DFT results

We ran PBE0-D3(BJ) on gaseous RuBr2 (remark: spin-orbit coupling is treated only roughly) and found that its energy of the broken-symmetry triplet relative to the quintet is 77.8 kJ/mol.
We ran ωB97M-V//PBE0-D3(BJ) on gaseous CoBr3 and found that its energy of the broken-symmetry triplet relative to the quintet is 25.2 kJ/mol.
We ran r2SCAN-D4//PBE0-D3(BJ) on gaseous RuO (remark: spin-orbit coupling is treated only roughly) and found that its energy of the broken-symmetry triplet relative to the quintet is 56.5 kJ/mol and its energy of the broken-symmetry singlet relative to the quintet is 76.0 kJ/mol.
When gaseous RuCl2 is calculated with r2SCAN-D4//PBE0-D3(BJ) (remark: spin-orbit coupling is treated only roughly), the energy of the broken-symmetry triplet relative to the quintet is 71.0 kJ/mol.
We ran ωB97M(2)//PBE0-D3(BJ) on gaseous MoF2 and found that its energy of the broken-symmetry triplet relative to the quintet is 65.4 kJ/mol.